Computed values

TPSS gives ZnSe (Fm-3m) (remark: doubtful) a DOS within ~0.2 eV of EF of 0.233 states/eV per atom. DFT (PBEsol) predicts that Al3Cu (Cmmm, #65) has a DOS within ~0.2 eV of EF of 0.350 states/eV per atom, an average Fermi velocity of 10.29 10⁵ m/s, a polarization-averaged intraband plasma energy of 9.664 eV and a directionally averaged resistivity–mean free path product of 6.723 10⁻¹⁶ Ω m².